Calculated properties

RPBE//r2SCAN+rVV10 run on (101) surface of α-cristobalite SiO2 with a single-silanol density of 4.9 nm⁻², etch step (*NH)SiF2(CH3) + HCl(g) → *NH2 + SiClF2(CH3)(g) (HCl breaking the last Si-N back bond), 1.63 nm² cell (remark: r2SCAN+rVV10 missed its lab check on barriers; a higher saddle may lie on the way; the saddle covers only a later part of the step) finished: activation energy from the adsorbed state = 0.51 eV, relative TS energy (separated reactants = 0) = 0.58 eV, overall reaction barrier, taken as the greatest climb from any state to a later one on the energy profile including desorption = 0.58 eV
HSE06-D3(BJ)//r2SCAN+rVV10 with a CCSD(T) cluster correction run on Ge(111):H (1 H per top Ge), etch step (*Ge)SiH2F + HCl(g) → *GeH + SiH2ClF(g) (HCl breaking the last Si-Ge back bond), 1.25 nm² cell (remark: r2SCAN+rVV10 missed its lab check on barriers) finished: activation energy from the adsorbed state = 1.51 eV, relative TS energy (separated reactants = 0) = 1.29 eV, energy barrier for the back reaction from the adsorbed product complex = 2.13 eV, overall reaction barrier, taken as the greatest climb from any state to a later one on the energy profile including desorption = 1.51 eV